DFT results

Ba4Se2IBr (P2/m)
functional: r2SCAN+rVV10
plasma frequency: 3.36 eV
square root of the mean-square Fermi velocity: 5.98 ×10⁵ m/s
ρλ: 27.5 ×10⁻¹⁶ Ω m²
lowest free-carrier plasma energy: 3.27 eV
maximum Drude plasma frequency: 3.48 eV
figure of merit ρλ along the optimal transport axis: 26.1 ×10⁻¹⁶ Ω m²

RhPt3 (I4/mmm)
functional: DFT-r2SCAN
abs. cross section per particle volume (small sphere in water, 400–700 nm): 9.3 μm²/μm³
abs. cross section per particle volume (small sphere in water, 700–1350 nm): 2.0 μm²/μm³

KCo2In9 (P6/mmm)
functional: DFT-r2SCAN
N_3d(E_F) of Co in states/(eV·Co atom): 0.58
N_5s(E_F) of In in states/(eV·In atom): 0.025
N_5p(E_F) of In in states/(eV·In atom): 0.14

BaLuAgSe3 (Cmcm)
functional: r2SCAN+rVV10
⟨q_Bader⟩(Ag): 0.12 e
⟨q_Bader⟩(Ba): 1.46 e
⟨q_Bader⟩(Lu): 1.93 e
⟨q_Bader⟩(Se): -1.17 e

SrZnIn (P6_3/mmc)
functional: DFT-r2SCAN
minimum Zn–In interatomic distance: 2.77 Å
minimum Sr–Zn interatomic distance: 3.46 Å

Ti3Ni4Sb4 (I-42m)
functional: r2SCAN shifted to the HSE06 gap
refractive index for 589 nm light polarised normal to the c axis: 5.29
refractive index along the c axis at 589 nm: 4.41

Zr2CoNi (P2_1/m)
functional: DFT-r2SCAN
N_4d(E_F) of Zr in states/(eV·Zr atom): 0.95
N_3d(E_F) of Co in states/(eV·Co atom): 0.53
N_3d(E_F) of Ni in states/(eV·Ni atom): 0.37

Fr2NaSbF6 (Fm-3m)
functional: DFT-r2SCAN
electron density-of-states effective mass: 10 mₑ
effective density of states in the conduction band at 300 K: 8.4e+20 cm^-3
energy of the next conduction band above the lowest one: 0.00 eV
effective mass of holes: 6.0 mₑ
m_h* (DOS): 16 mₑ
valence-band effective DOS at 300 K: 1.7e+21 cm^-3

ScPd9Zn2 (P4/mmm)
functional: DFT-r2SCAN
elastic shear modulus: 43.6 GPa
Young's modulus E: 120 GPa
Poisson's coefficient ν: 0.38
volumetric mass density: 10.5 g/cm³
B: 165 GPa
elastic anisotropy (universal index): 2.2

strontium hexafluoroplumbate (Fm-3m)
functional: DFT-r2SCAN
valence-band separation E_v1 − E_v2: 0.00 eV

K3MnCl6 (P2_1/c)
functional: r2SCAN+U+rVV10
on-site magnetic moment m_Mn: 3.78 Bohr magnetons

LaYAgGa (F-43m)
functional: DFT-r2SCAN
450 nm reflectance: 55 %
550 nm reflectance: 52 %
633 nm reflectance: 50 %
650 nm reflectance: 51 %

Ta3Fe3N (Fd-3m)
functional: DFT-r2SCAN
magnetic moment: 1.0 μB/atom

A15 Zr3Au (Pm-3n)
functional: DFT-r2SCAN
450 nm reflectance: 59 %
550 nm reflectance: 70 %
633 nm reflectance: 71 %
650 nm reflectance: 72 %

Pa2O3Br4 (C2/m)
functional: r2SCAN+rVV10
average QTAIM atomic volume of Pa: 17.2 Å³
average QTAIM atomic volume of O: 14.6 Å³
average QTAIM atomic volume of Br: 31.8 Å³

NaSb(SO4)2 (C2/m)
functional: DFT-r2SCAN
V_zz(Na): -1.10 ×10²¹ V/m²
(V_xx − V_yy)/V_zz at the Na site: 0.38
unsigned quadrupole coupling constant (QCC) of Na: 2.76 MHz
highest pure quadrupole resonance frequency of sodium: 1.41 MHz
V_zz(Sb): 2.44 ×10²¹ V/m²
(V_xx − V_yy)/V_zz at the Sb site: 0.28